Simulation summary

Li6Pb4TaNbN8 in C2
functional: rMGGAC
hole mass (harmonic mean over directions): 0.815 m_e

Cs2PbTe2 in Ibam, +2.4% equibiaxial strain in (001), other strain components zero
functional: PBEsol
remark: doubtful
electron effective mass: 1.26 m_e

CaGe4O9 in C2, (010) biaxial strain, ε = +1%
functional: HSEsol
theoretical smallest direct gap: 4.958 eV

C14H26PdO6 in P-1
functional: rVV10
remark: without LO-TO splitting
highest zone-center phonon: 3435 cm-1